First-principles data

When a surface O atom (bonded to Si, and to Hf of the adsorbate; accepting an H bond from N; 0.3 Å below the adsorbate-free surface's top heavy atom) beside intact adsorbed HfI4 on a-Si<sub>2</sub>N<sub>2</sub>O with 1.7 NH<sub>2</sub>/nm², 3.4 OH/nm² and 3.4 NH/nm² (θ = 0.85 nm⁻²) is calculated with r2SCAN+rVV10 (remark: one small patch, and a learned potential made the glass; the surface is metastable, as it has a lower form; a bond of the surface opens), the d_O-Si is 1.61 Å, the substrate–adsorbate bond distance d(O–Hf) is 2.03 Å and the H···A contact length of the accepted hydrogen bond (D = N) is 1.88 Å.
We ran r2SCAN+rVV10 on a surface O atom (bonded to Si, and to Mg of the adsorbate; 0.3 Å below the adsorbate-free surface's top heavy atom) beside the adsorbed product of the step O-Mg(C5H5)* + O3 → O-Mg(C5H5O3)* (earlier: MgCp2 binds at O-H and loses Cp as CpH) on α-cristobalite SiO<sub>2</sub>(101) surface with 4.9 single silanol groups per nm² (θ = 0.61 nm⁻²) (remark: the product may have lower forms) and found that its d_O-Si is 1.57 Å and its substrate–adsorbate bond distance d(O–Mg) is 1.90 Å.